Simulation summary

crystal & space group & case & theory & remark & result \\
\hline
Bi2Ge2STe4 & R3m & - & HSE & - & computed band gap 0.92 eV \\
CdPt2Sc & I-4m2 & - & r2SCAN+D3(BJ)-ATM+SOC & - & energy of formation -0.87 eV per atom \\
Al5NP4 & I-4 & - & GGA-PBEsol & - & lowest optical phonon at the zone centre (negative if imaginary) 159.2 cm⁻¹; mean electronic relative permittivity 8.482; mean lattice thermal conductivity at 300 K 44.02 W/(m K); lattice thermal conductivity across the c axis at 300 K 44.90 W/(m K); lattice thermal conductivity along the c axis at 300 K 42.25 W/(m K); mean lattice thermal conductivity at 300 K with a single isotope of each element 44.02 W/(m K) \\
RhS2Te & C2/m & +2.4% equibiaxial strain in (001), other strain components zero & r2SCAN+SOC & - & density of states within about 0.2 eV of the Fermi level 0.316 states/eV per atom; mean Fermi velocity 5.628 10⁵ m/s; energy relative to the unstrained cell 14.94 meV/atom; mean in-plane stress, positive in tension 4.427 GPa \\
half-Heusler GeNiZr & - & +3% equibiaxial strain in (001), other strain components zero & DD-RSH-CAM & - & computed band gap 0.30 eV \\
CdCu2O4Si & C2/m & - & HSE & - & computed smallest direct gap 2.726 eV; hole mass (harmonic mean over directions) 1.646 m_e; shear modulus (Hill average) 51.17 GPa; Young's modulus (Hill average) 137.7 GPa; Poisson's ratio (Hill average) 0.346; longitudinal speed of sound in a polycrystal 6.064 km/s \\
ScF3 & Pm-3m & - & GW (G0W0@HSE06) & - & computed band gap 11.78 eV \\
ordered W0.5Mo2.5Pt & P-4m2 & - & PET-OMat-S (machine-learned potential) & - & energy of formation -0.10 eV per atom \\
HgSe2Te & C2/m & - & HSE06+D3 & - & volume 27.9 Å³ per atom \\
CHfN3V3 & I4mm & - & MACE-MPA-0 (machine-learned potential) & - & elastic constant C44 80.79 GPa; Poisson's ratio (Hill average) 0.300; longitudinal speed of sound in a polycrystal 7.029 km/s; transverse speed of sound in a polycrystal 3.758 km/s; elastic Debye temperature 586.4 K \\
ordered Al2Se1.5S1.5 & P1 & - & r2SCAN+rVV10 & - & energy of formation -1.15 eV per atom \\
chalcopyrite BCuSe2 & - & biaxial ε_∥ = -4.5%, (100) plane & PET-OMat-S (machine-learned potential) & - & volume 16.4 Å³ per atom \\
RbCsSe & P4/nmm & - & PET-OMat-S (machine-learned potential) & - & energy of formation -0.98 eV per atom \\
AlCaCu & P-62m & - & LDA (VWN) & - & density of states within about 0.2 eV of the Fermi level 0.547 states/eV per atom \\
B2Mo & Pmmn & - & DFT-LDA & without LO-TO splitting & top optical phonon 781 cm⁻¹ \\
LiN3 & C2/m & - & HSE & - & computed band gap 4.94 eV \\